Calculated properties

When acac dissociation from adsorbed Al(acac)Cl2 to AlCl2* + acac* on Al-terminated NiAl(100) (acac: acetylacetonate) is calculated with rev-vdW-DF2 (remark: this method missed its lab check; DFT didn't follow the whole path), the E_a,app (from the gas-phase reactant) is -2.67 eV.